DFT results

According to LAK on r2SCAN geometries, an O atom (bonded to 1 Ga and 2 Zn at 1.83 to 2.01 Å) in amorphous InGaZnO4 of low density (5.24 g/cm³) (defect-free, quenched sample 5) (remark: such values missed their lab check; a learned potential made the glass) has a nuclear quadrupole coupling constant C_Q of ¹⁷O of -4.44 MHz.